Computed values

| crystal | symmetry | system | method | remark | result |
|---|---|---|---|---|---|
| Zn3Se2Te | P63mc | - | mBJ | - | directional harmonic mean hole mass ⟨1/mh*⟩⁻¹ 0.427 m_0 |
| BeCd2S2Se | P3m1 | - | PW91 | - | directional harmonic mean hole mass ⟨1/mh*⟩⁻¹ 0.353 m_0 |
| ordered Ga1.5Al0.5O3 | Cm | - | PBE | - | directional harmonic mean hole mass ⟨1/mh*⟩⁻¹ 3.382 m_0 |
| Be2C (beryllium carbide) | Fm-3m | [111] axis strained by -2.25%, remaining dimensions unchanged | r²SCAN | - | directional harmonic mean hole mass ⟨1/mh*⟩⁻¹ 0.296 m_0; strain energy Es 5.550 meV atom⁻¹; uniaxial stress σ (positive in tension) -12.15 GPa |
| AlGaO3 | R-3 | +1.5% isotropic strain within the (0001) plane | LDA | - | directional harmonic mean hole mass ⟨1/mh*⟩⁻¹ 1.557 m_0 |
| InGaZnO4 (IGZO) | R3m | uniaxial strain ∥ [0001]: -3% | PBE | doubtful | directional harmonic mean hole mass ⟨1/mh*⟩⁻¹ 1.803 m_0 |
| SnCdZn2O4 | Pm | - | PBE | doubtful | directional harmonic mean hole mass ⟨1/mh*⟩⁻¹ 1.509 m_0 |
| cubic perovskite BZO | - | - | r²SCAN | doubtful | directional harmonic mean hole mass ⟨1/mh*⟩⁻¹ 1.269 m_0 |